We ran DFT (PBEsol) on a sheet of Ga2SeS (+3% biaxial strain in its plane) (remark: doubtful) and found that its conduction band minimum below the vacuum level is 4.19 eV.
When a sheet of ordered PbS₀.₅Se₀.₅ (biaxial strain ε∥ = +1%) is calculated with revPBE, the conduction band minimum below the vacuum level is 3.02 eV.
We ran RPBE on a sheet of CrSiTe₃ and found that its conduction band minimum below the vacuum level is 4.35 eV.
When a sheet of ordered Hf₀.₅Ti₀.₅S₃ is calculated with DFT (PBE) (remark: doubtful), the conduction band minimum below the vacuum level is 5.19 eV.
We ran DFT (r2SCAN) on a sheet of GeO and found that its conduction band minimum below the vacuum level is 3.20 eV.
We ran DFT (PBE) on a sheet of CrSBr (+2.4% uniaxial strain in its plane, at right angles to a shortest lattice vector, other dimensions held) and found that its conduction band minimum below the vacuum level is 5.54 eV.
We ran DFT (PBEsol) on a sheet of BiSbSe₃ (biaxial strain ε∥ = +0.75%) (remark: doubtful) and found that its conduction band minimum below the vacuum level is 5.18 eV.
When a sheet of BiCl₃ is calculated with hybrid DFT (HSE06), the conduction band minimum below the vacuum level is 4.18 eV.
When a sheet of VTe2 is calculated with DFT (r2SCAN), the conduction band minimum below the vacuum level is 4.99 eV.
When a sheet of PbSe (uniaxial ΔL/L0 = -1% along the in-plane direction orthogonal to a shortest lattice vector) is calculated with rVV10, the conduction band minimum below the vacuum level is 3.47 eV.
When a sheet of YTe₂I₂ is calculated with DFT (PBEsol), the conduction band minimum below the vacuum level is 4.54 eV.
When a sheet of WTe2 is calculated with HSE06@PBE, the conduction band minimum below the vacuum level is 3.09 eV.
We ran TPSS on a sheet of CdBr₂ (in the HgBr₂ lattice) and found that its conduction band minimum below the vacuum level is 4.06 eV.
We ran DFT (PBE) on a sheet of ScAsSe₂Te (remark: doubtful) and found that its conduction band minimum below the vacuum level is 4.22 eV.
We ran WC on a sheet of SnSSe (remark: doubtful) and found that its conduction band minimum below the vacuum level is 5.78 eV.
We ran DFT (r2SCAN) on a sheet of ordered MoSe₀.₅S₁.₅ (biaxial strain ε∥ = +1.6%) (remark: doubtful) and found that its conduction band minimum below the vacuum level is 4.11 eV.
When a sheet of MoSeTe is calculated with revPBE, the conduction band minimum below the vacuum level is 3.75 eV.
When a sheet of SnI₂ is calculated with DFT (PBEsol), the conduction band minimum below the vacuum level is 3.88 eV.
When a sheet of GaSe is calculated with HSE06@PBE, the conduction band minimum below the vacuum level is 3.45 eV.
We ran WC on a sheet of SnO (uniaxial Δa/a0 = +1% at fixed transverse dimensions, with a the shortest lattice vector) and found that its conduction band minimum below the vacuum level is 2.27 eV.
When a sheet of WS2 (+4.5% uniaxial strain along a shortest lattice vector) is calculated with rSCAN, the conduction band minimum below the vacuum level is 4.40 eV.
When a sheet of As₆SSe₄Te₄ is calculated with DFT (r2SCAN) (remark: doubtful), the conduction band minimum below the vacuum level is 4.30 eV.
When a sheet of GeS is calculated with DFT-LDA, the conduction band minimum below the vacuum level is 3.52 eV.
When a sheet of Hf₃SSe₃Te₂ is calculated with r2SCAN+rVV10, the conduction band minimum below the vacuum level is 4.76 eV.
When a sheet of PtS₂ (in the PtSe₂ lattice) is calculated with DFT (PBE), the conduction band minimum below the vacuum level is 4.83 eV.
We ran DFT (PBEsol) on a sheet of ordered In₀.₅Ga₀.₅S₀.₂₅Se₀.₇₅ (remark: doubtful) and found that its conduction band minimum below the vacuum level is 4.32 eV.
We ran PBE+rVV10L on a sheet of GeSSe and found that its conduction band minimum below the vacuum level is 5.74 eV.
We ran hybrid DFT (HSE06) on a sheet of SnSb₂Te₄ (biaxial strain ε∥ = -1.2%) and found that its conduction band minimum below the vacuum level is 4.10 eV.
We ran HSE06@PBE on a sheet of In₆TeS₅ (remark: doubtful) and found that its conduction band minimum below the vacuum level is 4.08 eV.
When a sheet of AlNbAs₂Br₂ (biaxial strain ε∥ = +0.8%) is calculated with DFT-LDA (remark: doubtful), the conduction band minimum below the vacuum level is 5.19 eV.
We ran DFT (PBEsol) on a sheet of Zn3Pb2SiCl18 and found that its conduction band minimum below the vacuum level is 6.13 eV.
We ran DFT-LDA on a sheet of ordered InSe₀.₅S₀.₅ (remark: doubtful) and found that its conduction band minimum below the vacuum level is 4.50 eV.